Simulation summary

1. monoclinic V$_{2}$FeCo$_{3}$ [C2], biaxial ε$_{∥}$ = +3%, (001) plane: DFT-r2SCAN (remark: doubtful) magnetic moment 0.88 μB/atom
2. tetragonal Ag$_{3}$TlGa$_{2}$S$_{6}$ [I$\bar{4}$], fixed Ag$_{3}$TlGa$_{2}$Se$_{6}$ cell: HSEsol calculated band gap 1.19 eV